DFT results

Within r2SCAN+rVV10, NiBi3Te (space group P21/m, monoclinic) is found to have a ρλ product along the least favorable axis of 68.0 ×10⁻¹⁶ Ω m².

HfCoNiPt (space group Pmmm, orthorhombic) was studied in r²SCAN, where its Hf 5d electron count per atom (filled states) equals 3.1, its centre of gravity of the occupied Hf 5d states with respect to the Fermi energy equals -3.53 eV, its Co 3d electron count per atom (filled states) equals 7.9, its centre of gravity of the occupied Co 3d states with respect to the Fermi energy equals -1.94 eV, its Ni 3d electron count per atom (filled states) equals 8.8 and its centre of gravity of the occupied Ni 3d states with respect to the Fermi energy equals -2.18 eV.

Mg6NbGa12 (space group R-3, rhombohedral) was studied in r²SCAN, where its interband contribution to ε2 at 0.5 eV equals 202, its interband contribution to ε2 at 0.75 eV equals 123, its interband contribution to ε2 at 1 eV equals 85, its interband contribution to ε2 at 1.25 eV equals 66, its interband contribution to ε2 at 1.5 eV equals 51 and its interband contribution to ε2 at 2 eV equals 33.

Within r²SCAN, Sb2O(SO4)2 (space group P41212, tetragonal) is found to have a Sb 5s electron count per atom (filled states) of 1.7, a VBM-referenced center of mass of the occupied Sb 5s partial DOS of -5.39 eV, a Sb 5p electron count per atom (filled states) of 1.4, a VBM-referenced center of mass of the occupied Sb 5p partial DOS of -3.95 eV, a S 3p electron count per atom (filled states) of 1.2 and a VBM-referenced center of mass of the occupied S 3p partial DOS of -6.43 eV.

Within r²SCAN, Yb2Pd2Cd (space group P4/mbm) is found to have a wavelength of the dip in R(λ) of 390 nm and a reflectivity at the dip of 42 %.

Within r²SCAN, Al2UO6 (space group C2/m, monoclinic) is found to have an electron density-of-states effective mass of 19 m_0, an effective density of states in the conduction band at room temperature of 2.1e+21 cm^-3, an energy separation between the two lowest conduction bands of 0.01 eV, a hole effective mass of 2.0 m_0, a valence-band density-of-states effective mass of 4.1 m_0 and a VB effective density of states at room temperature of 2.1e+20 cm^-3.

Ni5Pt3 (space group P4/mmm, tetragonal) was studied in r²SCAN, where its N(EF) with SOC equals 1.12 per eV per atom and its spin-orbit-corrected cohesive energy E_coh equals 4.85 eV atom⁻¹.

Within r2SCAN+rVV10 shifted to the HSE06 gap, C32H32N2O3 (space group C2, monoclinic) is found to have a static refractive index n(0) of 1.80, a high-frequency dielectric constant ε∞ of 3.25, an index of refraction n for 589 nm light of 1.86, an optical anisotropy Δn in the long-wavelength limit of 0.085, a birefringence at a wavelength of 589 nm of 0.100 and a V-number of 20.

FeCm3O6 (space group Cmc21) was studied in r2SCAN+U, where its total moment μ_tot equals 0.00 μB per formula unit.

Sc3Ru2PdSn3 (space group P-62m, hexagonal) was studied in r²SCAN, where its bulk modulus B equals 127 GPa.

MnZn4 (space group C2/m) was studied in r²SCAN, where its ⟨q_Bader⟩(Mn) equals 0.43 e and its ⟨q_Bader⟩(Zn) equals -0.11 e.

Within r2SCAN + spin-orbit coupling, Rb6Si10O23 (space group Amm2) is found to have a valence-band spin splitting of 2 meV and a spin splitting of the conduction band of 0.00 meV.

Y2In5Sn (space group Pbam, orthorhombic) was studied in r²SCAN, where its electric field gradient Vzz at Y equals 0.67 ×10²¹ V/m², its (Vxx − Vyy)/Vzz at the Y site equals 0.15, its electric field gradient Vzz at Sn equals 21.2 ×10²¹ V/m² and its (Vxx − Vyy)/Vzz at the Sn site equals 0.11.

Within r²SCAN, Ag2Zn4Ga (space group C2/m) is found to have a stiffness matrix element C11 of 181 GPa, a stiffness matrix element C12 of 54.6 GPa, a stiffness matrix element C13 of 49.9 GPa, a stiffness matrix element C22 of 138 GPa, a stiffness matrix element C23 of 64.7 GPa and a stiffness matrix element C33 of 148 GPa.

Within r2SCAN+rVV10, LiTlPuBr6 (space group P-31c, trigonal) is found to have a formation energy from the elements of -1.47 eV atom⁻¹.

Ba2PtIn7 (space group P-4m2) was studied in r²SCAN, where its real relative permittivity (n² − k²) at 633 nm equals -6.1 and its absorptive part ε2 of the complex permittivity for 633 nm light equals 20.

ScIrB4 (space group Pbam, orthorhombic) was studied in r²SCAN, where its calculated band gap with SOC equals 0.00 eV.

Within r2SCAN+rVV10, C6H8ClCuN2 (space group C2/c) is found to have a band-gap shift per unit pressure of -34.1 meV/GPa, a calculated band gap volume deformation potential of 0.54 eV, a calculated derivative of the smallest direct gap with respect to ln V of 0.54 eV and a hydrostatic bulk modulus of 15.8 GPa.

Ca7SBr12 (space group R-3, rhombohedral) was studied in r2SCAN+rVV10, where its mean atomic volume equals 31.9 Å³/atom.

Within r²SCAN, EuIr2Si2 (space group I4/mmm, tetragonal) is found to have an absorption cross section per unit volume of a small sphere in water from 400 to 700 nm of 19 μm²/μm³ and an absorption cross section per unit volume of a small sphere in water from 700 to 1350 nm of 6.2 μm²/μm³.

Within r²SCAN, La2NiGa (space group P21/m) is found to have a mean atomic volume of 25.0 Å³/atom.

Within r²SCAN, Ti3Mo (space group Fm-3m) is found to have a ⟨q_Bader⟩(Ti) of 0.75 e and a ⟨q_Bader⟩(Mo) of -2.24 e.

YCoSi2 (space group Cmcm, orthorhombic) was studied in r²SCAN, where its formation energy from the elements equals -0.75 eV atom⁻¹.

Sc5Sn2 (space group C2/c, monoclinic) was studied in r²SCAN, where its ⟨q_Bader⟩(Sc) equals 0.91 e and its ⟨q_Bader⟩(Sn) equals -2.27 e.